DFT results

We ran r2SCAN on CsAgHfSe2S [P21/m] and found that its clamped-ion permittivity ε_∞ computed with the r2SCAN functional is 6.14.
When Zn2InNbN4 [I-42m, no. 121] is calculated with r2SCAN, the clamped-ion permittivity ε_∞ computed with the r2SCAN functional is 6.70.
We ran r2SCAN on LiGeB6 [Cmce, no. 64] and found that its clamped-ion permittivity ε_∞ computed with the r2SCAN functional is 7.88.
When Ba2Ca3Si2N6 [C2/m] is calculated with r2SCAN, the clamped-ion permittivity ε_∞ computed with the r2SCAN functional is 5.21.
When Mg3BeAl4Si4C9 [Cmcm, no. 63] is calculated with r2SCAN, the clamped-ion permittivity ε_∞ computed with the r2SCAN functional is 7.27.
When Ge2Ta2O9 [C2/c, no. 15] is calculated with r2SCAN, the clamped-ion permittivity ε_∞ computed with the r2SCAN functional is 4.79.
We ran r2SCAN on Al2GeSiAs2O12 [Cmm2, no. 35] and found that its clamped-ion permittivity ε_∞ computed with the r2SCAN functional is 3.71.
We ran r2SCAN on Bi2Ti4O11 [C2/c, no. 15] and found that its clamped-ion permittivity ε_∞ computed with the r2SCAN functional is 6.08.
We ran r2SCAN on CuZn2AlTe4 [I-42m, no. 121] and found that its clamped-ion permittivity ε_∞ computed with the r2SCAN functional is 8.22.
When Li6Ca3MgP2N8 [P1, no. 1] is calculated with r2SCAN, the clamped-ion permittivity ε_∞ computed with the r2SCAN functional is 4.44.
When Si2BC2P [Cmc2_1, no. 36] is calculated with r2SCAN, the clamped-ion permittivity ε_∞ computed with the r2SCAN functional is 7.87.
When α-Na2MoO4 is calculated with r2SCAN, the clamped-ion permittivity ε_∞ computed with the r2SCAN functional is 2.81.
We ran r2SCAN on CuBeGaSe3 [P2_1, no. 4] and found that its clamped-ion permittivity ε_∞ computed with the r2SCAN functional is 7.57.
We ran r2SCAN on Tl4TiO4 [I-4, no. 82] and found that its clamped-ion permittivity ε_∞ computed with the r2SCAN functional is 6.36.
When K2Ca4Si8O21 [P-1, no. 2] is calculated with r2SCAN, the clamped-ion permittivity ε_∞ computed with the r2SCAN functional is 2.54.
When Ba2PaSb3 [C2/m, no. 12] is calculated with r2SCAN, the clamped-ion permittivity ε_∞ computed with the r2SCAN functional is 12.78.
We ran r2SCAN on tetragonal TlInSe2 [I4/mcm, no. 140] and found that its clamped-ion permittivity ε_∞ computed with the r2SCAN functional is 8.43.
When Y3ScS6 [Ia-3] is calculated with r2SCAN, the clamped-ion permittivity ε_∞ computed with the r2SCAN functional is 5.77.
We ran r2SCAN on BeWN2 [P6_3mc, no. 186] and found that its clamped-ion permittivity ε_∞ computed with the r2SCAN functional is 10.27.
We ran r2SCAN on Zn2TeS [Cm, no. 8] and found that its clamped-ion permittivity ε_∞ computed with the r2SCAN functional is 6.77.
When beta-TeO3 is calculated with r2SCAN, the clamped-ion permittivity ε_∞ computed with the r2SCAN functional is 4.54.
We ran r2SCAN on Si6C6H7 [Cm, no. 8] and found that its clamped-ion permittivity ε_∞ computed with the r2SCAN functional is 3.93.
When Al3NbO4(PO4)2 [P2/c, no. 13] is calculated with r2SCAN, the clamped-ion permittivity ε_∞ computed with the r2SCAN functional is 2.51.
When Mg3N2 [Ia-3, no. 206] is calculated with r2SCAN, the clamped-ion permittivity ε_∞ computed with the r2SCAN functional is 4.87.
When Li2Ca2MgSn2Te6 [R-3m, no. 166] is calculated with r2SCAN, the clamped-ion permittivity ε_∞ computed with the r2SCAN functional is 9.45.
When K2Cu2HfTe4 [P42/mcm] is calculated with r2SCAN, the clamped-ion permittivity ε_∞ computed with the r2SCAN functional is 6.01.
We ran r2SCAN on InGaAl2Sb4 [I-42m] and found that its clamped-ion permittivity ε_∞ computed with the r2SCAN functional is 12.34.